{"compound": "ZrTiSi", "space_group": "P4/nmm", "method": "PET-OMAD-S (machine-learned potential)", "atomic volume [A^3/atom]": 17.2}
{"compound": "AgCu2Sn4", "space_group": "R-3m", "method": "DFT-r2SCAN", "atomic volume [A^3/atom]": 21.4}
{"compound": "CaBi2O4", "space_group": "C2/m", "method": "SevenNet-0 (machine-learned potential)", "atomic volume [A^3/atom]": 18.0}
{"compound": "Ca2LaSbO6", "space_group": "P21/c", "method": "r2SCAN+D4", "atomic volume [A^3/atom]": 13.9}